Simulation summary

PBEsol (partly with r2SCAN force constants) + T-matrix and Boltzmann transport gives the Si vacancy in beta-Si3N4 (charge -4, no free-carrier scattering, 1e20 defects/cm³, averaged over directions) (remark: the same calculation in r2SCAN missed its lab check on dopants that give free carriers; the defect's scattering is probably a little low; this method makes the pure crystal's conductivity far too high; a lower structure may have been missed; this charge state may not be the stable one) a thermal conductivity (lattice part, 200 K) of 91.0 W/m·K, a thermal conductivity (lattice part, 400 K) of 52.0 W/m·K and a thermal conductivity (lattice part, 600 K) of 38.1 W/m·K.

r2SCAN+rVV10 gives a short-circuited VN(111)/ZrO2(001)/VN(111) capacitor with a polar Pca2_1 film and N-terminated electrodes (8 cation planes thick, rock-salt VN strained to fit the film, abrupt single-domain model, polarization counted from cubic fluorite) (remark: not checked against measurements) a lower principal value of the electrode's lattice-mismatch strain when fitted to the film (positive if stretched) of 4.8 % and a higher principal misfit strain in the electrode fitted to the film (+ tensile, − compressive) of 5.0 %.